First-principles data

1. amorphous InGaZnO4 with a low mass density of 4.75 g cm⁻³, O atom (of a hydroxyl; neighbours Ga at 1.90 Å (which has 4 O), Zn at 2.07 Å (5 O), In at 2.52 Å (5 O); H at 0.972 Å; 0.97 Å from the defect) at interstitial H (charge -1; as a hydroxyl; nearest metals Ga at 2.5 Å, Zn at 2.5 Å, Ga at 2.9 Å, Zn at 2.9 Å and Zn at 3.2 Å): HSE06 on r2SCAN geometries (remark: such values missed their lab check; a learned potential made the glass; metals trap two of the electrons, and in HSE06 such forms are almost never as stable as charge +1; includes a lasting rearrangement of the glass) C_Q(¹⁷O) -6.57 MHz, EFG asymmetry parameter η 0.60
2. amorphous 4:2:3 indium-gallium-zinc oxide, O atom (bonded to 1 In, 1 Ga and 1 Zn at 1.81 to 2.01 Å), defect-free, quenched sample 1: DFT (r2SCAN) (remark: such values missed their lab check; a learned potential made the glass) C_Q(¹⁷O) 5.72 MHz, EFG asymmetry parameter η 0.43